Simulation summary

compound, theory, remark, result
Mo(110) bonded to A-type sesquioxide-structured La2O3(0001), r2SCAN+rVV10, this method failed a lab check: a work of adhesion's change between two substrates, interfacial work of separation 1.62 J/m^2; work of adhesion Wad (at most 2γ_metal) 1.62 J/m^2; wetting angle θ 121 deg
orthorhombic LaYO3(100)/cubic GaAs(100) heterojunction, r2SCAN+rVV10 with HSE06 band edges, -, valence band discontinuity ΔEv (positive if higher in LaYO3) -3.23 eV; conduction band discontinuity ΔEc (positive if higher in LaYO3) 1.82 eV